{"compound": "tetragonal K2PtH4", "space_group": "#136", "system": "(100) surface, 11.1 Å thick", "method": "DFT-LDA", "IP [eV]": 5.00}
{"compound": "In2BiSb3", "space_group": "P-6m2", "method": "r2SCAN meta-GGA", "formation energy per atom [eV per atom]": 0.14}
{"compound": "hexagonal Cu2Si", "space_group": "#189", "system": "(10-10) surface, 21.9 Å thick", "method": "DFT-LDA", "mean density of states in a window of roughly ±0.2 eV centred on E_F [states/eV per atom]": 0.271}
{"compound": "orthorhombic Rb2TlBr3", "space_group": "#71", "system": "(010) surface, 10.1 Å thick", "method": "r2SCAN meta-GGA", "γ_surf [J m⁻²]": 0.11}
{"compound": "orthorhombic ZrCr5MoP4", "space_group": "#38", "method": "r2SCAN meta-GGA", "remark": "doubtful: it relaxed to a cell whose proportions differ from the given one's by over 8%", "mean density of states in a window of roughly ±0.4 eV centred on E_F [states/eV per atom]": 0.594, "degree of spin polarisation around E_F [%]": -2.41, "highest spin magnetic moment among all atomic sites [Bohr magnetons]": 2.392, "ΔE_mix vs. P-6m2 ZrCr6P4 and P-6m2 ZrMo6P4 [meV/atom]": -102.8}
{"compound": "CrP2", "system": "(100) slab, slab thickness of about 7 Å", "method": "HSE06 hybrid DFT", "theoretical energy band gap [eV]": 0.00}
{"compound": "ZrIrAs", "space_group": "Imm2", "system": "neutral Zr vacancy (16-fold site), 24-atom cell", "method": "MS0", "mean density of states in a window of roughly ±0.4 eV centred on E_F [states/eV per atom]": 0.487}
{"compound": "SbSe", "space_group": "Cm", "method": "OFR2", "mean density of states in a window of roughly ±0.4 eV centred on E_F [states/eV per atom]": 0.156}